PBEsol+U gives a free-standing 2D crystal of CrOCl (space group Pmmn, #59) (1L nanosheet) a VBM depth below vacuum of 6.67 eV.

PBEsol gives an ordered Ga0.5Al0.5Sb(11-20) slab (space group R3m, #160) (4.4 Å thin film) a VBM depth below vacuum of 5.04 eV.

LDA gives the (110) surface of SiO2 (space group C2221) (12.9 Å film) a VBM depth below vacuum of 7.10 eV. In experiments on SiO2 (amorphous), the ionisation energy is 9.4 eV.

PBE0 gives a half-Heusler NiScSb(110) slab (10.7 Å thin film) a VBM depth below vacuum of 4.23 eV.

PBE predicts that a free-standing 2D crystal of MoW2S3Se3 (remark: doubtful) has a VBM depth below vacuum of 5.30 eV.

HSE06@PBE gives a free-standing 2D crystal of Ga3Te2Se (remark: doubtful) a VBM depth below vacuum of 5.55 eV.

PBEsol+D3 predicts that the (11-20) surface of In2AlP2As (space group P3m1) (6.2 Å film) has a VBM depth below vacuum of 5.27 eV.

HSE06@PBE gives an antimony atom occupying a cadmium lattice site in a sheet of CdCl2 (dopant: Sb, 25%) a VBM depth below vacuum of 5.80 eV.

LAK predicts that a SnPb2SSe2(11-20) slab (space group P3m1, #156) (8.6 Å thin film) has a VBM depth below vacuum of 4.58 eV.

HSE06@PBE gives a C(111) slab (space group Fd-3m, #227) (H-passivated thin film, t = 10.3 Å) a VBM depth below vacuum of 4.14 eV.

r2SCAN predicts that a CaI2(001) slab (space group Pnnm, #58) (9.1 Å thin film) has a VBM depth below vacuum of 6.52 eV.

PBE gives a GaAl2NP2(11-20) slab (space group P3m1, #156) (5.5 Å thin film) a VBM depth below vacuum of 5.20 eV.